Simulation summary

compound & case & functional & remark & result \\
\hline
I-42d ZnSnP$_2$(101)/I-42d CuGaSe$_2$(101), fit 2 & - & r2SCAN+rVV10 & this method missed its lab check & valence offset (film less substrate) -0.04 eV; conduction offset (film less substrate) 0.68 eV \\
HfSe$_2$ monolayer contacted by Ti(10-10) & - & r2SCAN+rVV10 with HSE06 band edges & the sheet didn't stay whole; this method failed a lab check: a barrier's change between two contacts, against spectra & electron barrier 0.472 eV; hole barrier 0.664 eV \\
film of P6$_3$mc BeO(11-20) on Fm-3m ZrN(100) & - & r2SCAN+rVV10 & this method missed its lab check & electronic permittivity of the film along the normal 2.95 \\
HfSe$_2$/MoSe$_2$ vdW heterojunction & - & r2SCAN+rVV10 with HSE06 band edges & - & electron barrier from the lower sheet into the upper -0.906 eV \\
Ta$_2$Si deposited on Si(111), with interfacial H & - & r2SCAN meta-GGA & - & interface energy 1.42 J/m² \\
Pm-3m LaZn(110) on C2/c Ta2O5(100) & - & r2SCAN+rVV10 with HSE06 band edges & this method failed a lab check: a barrier's change between two metals on one substrate & electron barrier 0.37 eV; hole barrier 4.31 eV \\
PtSTe on In2Se3-oct & - & HSE06 with r2SCAN's spin-orbit shift & unreliable, as it has next to no gap & calculated lower sheet's gap 1.504 eV; calculated upper sheet's gap 1.230 eV \\
P63/mmc MoTe2(0001) on F-43m InP(100) & - & r2SCAN+rVV10 & - & work of separation 0.33 J/m²; shortest distance across 3.19 Å; interface dipole -0.34 eV \\
film of P6$_3$/mmc Ho(0001) on R-3m RbNdO$_2$(0001) & - & r2SCAN+rVV10 & this method failed a lab check: work of separation & work of separation 0.24 J/m² \\
Ti_Ni substitutional defect at the interface between NiGe(010) and Ge(001) & 1.55×10¹⁴ cm⁻² & HSE06 hybrid DFT & a coarse k-mesh; an idealized interface; the same calculation in r2SCAN failed its lab check & shift of the electron barrier (doped less clean) 0.00 eV \\
Ga in place of Ge at the interface of TiGe2(010) on Ge(001) & 1.24×10¹⁴ per cm² & r2SCAN meta-GGA & the contact is strongly strained; an idealized interface; this method failed its lab check & segregation energy (from the interior of Ge) -0.39 eV; segregation energy (from the interior of TiGe2) -0.16 eV; partition energy (inside TiGe2 less inside Ge) -0.22 eV \\
ZrO$_2$ covered by W$_3$Zr & - & r2SCAN meta-GGA & a learned potential made the glass & work function of the parted electrode 3.643 eV; unrelaxed work of separation 3.571 J/m² \\
Rh$_2$P deposited on diamond(110) & - & r2SCAN meta-GGA & - & interface energy 4.20 J/m² \\
V$_2$B$_3$ deposited on F-terminated diamond(111) & - & r2SCAN meta-GGA & - & interface energy -2.19 J/m² \\
Cmcm BaPdS2(110) on P42/nmc ZrO2(101) & - & r2SCAN+rVV10 with HSE06 band edges & - & valence offset (film less substrate) 3.04 eV; conduction offset (film less substrate) -1.45 eV \\
Pnma Cr$_3$C$_2$(100)/I4mm Pb$_2$ZrTiO$_6$(110) [perovskite (100)] Schottky contact & - & r2SCAN+rVV10 with HSE06 band edges & this method failed a lab check: a barrier's change between two metals on one substrate & hole barrier 2.84 eV \\
film of Fd-3m HfW$_2$(110) on P3$_1$21 Te(10-10) & - & r2SCAN+rVV10 & this method failed a lab check: work of separation & work of separation 3.35 J/m² \\
interstitial O at the type-A NiSi$_2$(111)/Si(111) interface & 1.95×10¹⁴ cm⁻² & HSE06 hybrid DFT & an idealized interface; the same calculation in r2SCAN failed its lab check & energy relative to the main interface site (as an interstitial, in the interior of Si) -0.06 eV; energy relative to the main interface site (as an interstitial, in the interface) 0.00 eV; energy relative to the main interface site (as an interstitial, in the interior of NiSi2) 1.44 eV \\
Pt3Zr on amorphous SiO2 & - & r2SCAN with HSE06 band edges & a learned potential made the glass; doubtful & hole barrier 4.724 eV \\
Mo$_{0.5}$W$_{0.5}$S$_2$/WTe$_2$ vdW heterojunction & - & r2SCAN+rVV10 with HSE06 band edges & this method failed a lab check: barrier for holes & hole barrier from the lower sheet into the upper 1.277 eV \\
Si-ended W5Si3-type W$_5$Si$_3$(110)/NiAl(110) interface & - & r2SCAN+rVV10 & - & work of separation 2.92 J/m²; work of adhesion (at most twice the metal's surface energy) 2.92 J/m²; contact angle 62 degrees; spacing 1.66 Å \\
P-31m SrSb$_2$O$_6$(10-12)/Fm-3m MgS(100) & - & r2SCAN+rVV10 with HSE06 band edges & - & valence offset (film less substrate) -2.60 eV; conduction offset (film less substrate) -1.57 eV \\
P63/mmc Ru(0001) on Pnnm InS(010) & - & r2SCAN+rVV10 with HSE06 band edges & this method failed a lab check: a barrier's change between two metals on one substrate & electron barrier 0.36 eV; hole barrier 1.53 eV \\
amorphous Ti0.7Ta0.3O1.56N0.39 on GaN & - & r2SCAN with hybrid band edges & a learned potential made the glass; this method failed a lab check: barrier for electrons & electron barrier 0.452 eV \\